| formula | symmetry | case | theory | calculated smallest direct gap [eV] |
|---|---|---|---|---|
| C18H8N4O2 | C2/m, no. 12 | at 4 GPa | HSE06+D3(BJ) | 2.532 |